Computed values

With r2SCAN + SOC, we obtain for CdTcO4I in C2/m, No. 12 an Eg (r2SCAN+SOC) of 1.51 eV. Calculations on La3Cu4In2 in C2/m, No. 12 with r²SCAN yield a free-carrier plasma energy without interband screening of 3.02 eV, a lowest unscreened intraband plasma energy over electric-field directions of 2.42 eV, a lowest volume plasmon energy Ep of 11.84 eV, a −ε′/ε″ (633 nm) of 0.39, a solar absorptivity of the opaque material of 40 % and a fraction of daylight transmitted by a 10-nm-thick film of 31 %. With r2SCAN+rVV10 shifted to the HSE06 gap, we obtain for FrBiSe2 in R-3m, No. 166 an ordinary index no at 589 nm (E ⊥ c) of 3.72 and a refractive index at 589 nm for light polarized along c of 3.21. Calculations on RbFe(HPO3)2 in P63mc, No. 186 with r2SCAN+U yield an electric field gradient (EFG) Vzz at rubidium nuclei of -0.80 ×10²¹ V/m², a η of the EFG at Rb of 0.00, a magnitude of the Rb quadrupole coupling constant of 2.59 MHz, a frequency of the uppermost Rb NQR line of 1.30 MHz, an electric field gradient (EFG) Vzz at iron nuclei of 1.79 ×10²¹ V/m² and a η of the EFG at Fe of 0.01.